First-principles data

In2SeS [Amm2] by PET-OMat-S+D3(BJ) (machine-learned potential) → volume 27.9 Å^3/atom
GaCu3O3 [R32] by MACE-MPA-0 (machine-learned potential) → volume 12.0 Å^3/atom
ordered Zn0.5Hg0.5Te [R3m], biaxial ε_∥ = -1%, (0001) plane by Stillinger-Weber (force field) → volume 30.6 Å^3/atom
Ni3Pt3Fe2 [P4mm], biaxial ε_∥ = +2%, (001) plane by PET-OMat-S (machine-learned potential) → volume 13.2 Å^3/atom
ordered GaP0.25As0.75 [Pmm2] by DFT (LDA) → volume 21.5 Å^3/atom
Ta2ScLaO8 [Cm], biaxial ε_∥ = +1.5%, (001) plane by DFT-PBEsol → volume 13.6 Å^3/atom
SnGeSb4Se8 [Cm], biaxial ε_∥ = +1.5%, (010) plane by PET-OMat-S (machine-learned potential) → volume 30.2 Å^3/atom
TaLaSn2O6 [C2/m] by MACE-MPA-0+D3(BJ) (machine-learned potential) → volume 15.5 Å^3/atom
Hf2Si2SeS [P4mm] by rev-vdW-DF2 → volume 17.3 Å^3/atom
NbHf3O8 [I-42m], under uniaxial strain of -1.5% in the [001] direction by DFT-PBEsol → volume 10.7 Å^3/atom
ScYLa2O6 [Amm2], at 15 gigapascals by DFT-PBEsol → volume 13.5 Å^3/atom
FeSi [F-43m] by DFT-PBE → volume 17.6 Å^3/atom
ordered ZnS0.5Se0.5 [R3m], at 2 gigapascals by DFT-PBE → volume 21.1 Å^3/atom
Al2InScO6 [R3], biaxial ε_∥ = -2%, (11-20) plane by RPBE → volume 10.2 Å^3/atom
ordered W0.5Mo0.5O3 [Amm2], biaxial ε_∥ = +2%, (001) plane by DFT-r2SCAN → volume 14.4 Å^3/atom
ordered Hf0.25Ti0.75C [C2/m] by DFT-PBE → volume 10.8 Å^3/atom